compound	symmetry	method	electron occupation of the 5p subshell per indium atom	indium 5p band centre (filled states only, Fermi level at zero) [eV]
Pt12CuIn3	P4/mmm	r²SCAN	2.1	-4.77